DFT results

According to r2SCAN+D3(BJ), trigonal tellurium (uniaxial strain ε = +0.8% along [1-100]) has an E_strain of -0.005 meV per atom and a σ (uniaxial, tension positive) of 0.154 GPa.
At the SevenNet-l3i5 (machine-learned potential) level, a sheet of Hf1 Se2 Te2 Ti1 (uniaxially strained by +1.5% along a shortest lattice vector, transverse dimensions unchanged) shows an E_strain of 1.211 meV per atom and a 2D uniaxial stress σ (positive in tension) of 0.614 N/m.
According to PBE+D3(BJ), Cd2 O4 Sn1 Zn1 (Pm) (biaxially strained by -1.2% in the (001) plane) has an E_strain of 1.513 meV per atom and a ⟨σ∥⟩ (tension positive) of -1.230 GPa.
At the PET-OMat-S (machine-learned potential) level, CrS2 (Fd-3m) (+3% biaxial strain in the (001) plane) shows an E_strain of 4.080 meV per atom and a ⟨σ∥⟩ (tension positive) of 0.933 GPa.
At the PET-MAD-S 1.6 (machine-learned potential) level, a sheet of Sn1 Te2 Zn1 (in-plane strain: -1.5%, biaxial) shows an E_strain of 3.629 meV per atom and an average in-plane stress σ2D (+ tensile, − compressive) of -0.997 N/m.
According to PET-OMat-S (machine-learned potential), PdSeO4 (C2/c) (+2.4% shear strain between [100] and [010]) has an E_strain of 0.670 meV per atom and a σ_shear of 0.516 GPa.
At the PET-MAD-S 1.6 (machine-learned potential) level, Ge1 Pt2 Si1 (Pmc2_1) (uniaxial strain ε = -1.2% along [001]) shows an E_strain of 0.921 meV per atom and a σ (uniaxial, tension positive) of -1.497 GPa.
According to PET-OMAD-S (machine-learned potential), PdPtCo2O4 (C2/m) (+1.5% biaxial strain in the (100) plane) has an E_strain of 5.858 meV per atom and a ⟨σ∥⟩ (tension positive) of 6.100 GPa.
According to MACE-MPA-0 (machine-learned potential), willemite-II trisilicon tetranitride (I-43d) (biaxially strained by -3% in the (111) plane) has an E_strain of 34.96 meV per atom and a ⟨σ∥⟩ (tension positive) of -19.85 GPa.
At the SevenNet-l3i5 (machine-learned potential) level, La1 Lu1 O2 S1 (P3m1) (biaxially strained by -0.75% in the (0001) plane) shows an E_strain of 1.210 meV per atom and a ⟨σ∥⟩ (tension positive) of -1.216 GPa.
At the CHGNet 0.3.0 (machine-learned potential) level, γ′-TaCo3 (biaxially strained by -1.5% in the (111) plane) shows an E_strain of 6.347 meV per atom and a ⟨σ∥⟩ (tension positive) of -5.855 GPa.
At the GFN1-xTB (tight binding) level, Ge1 Si2 Sn1 (P3m1) (biaxially strained by -3% in the (0001) plane) shows an E_strain of 12.43 meV per atom and a ⟨σ∥⟩ (tension positive) of -2.681 GPa.
According to PET-MAD-S 1.6+D3(BJ) (machine-learned potential), C5 Si4 Ti1 (R3m) (biaxially strained by +2% in the (0001) plane, cell otherwise fixed) has an E_strain of 13.85 meV per atom and a ⟨σ∥⟩ (tension positive) of 9.942 GPa.
According to MACE-MPA-0 (machine-learned potential), rhombohedral lanthanum gallium oxide (biaxially strained by +1.5% in the (0001) plane, cell otherwise fixed) has an E_strain of 6.968 meV per atom and a ⟨σ∥⟩ (tension positive) of 5.934 GPa.
According to MACE-MPA-0 (machine-learned potential), Mo1 O8 Ta1 V1 (Cm) (biaxially strained by -1.5% in the (010) plane) has an E_strain of 4.774 meV per atom and a ⟨σ∥⟩ (tension positive) of -3.839 GPa.
At the PBE level, Mg1 O4 Zn3 (Cm) (uniaxial strain ε = +3% along [001]) shows an E_strain of 4.020 meV per atom and a σ (uniaxial, tension positive) of 3.642 GPa.